{"compound": "2H beta-GaSe", "system": "sheet, 1-layer", "method": "LDA", "E_vac − E_VBM [eV]": 6.07, "experiment": "GaSe (phase not stated): ionisation energy = 5.4 eV"}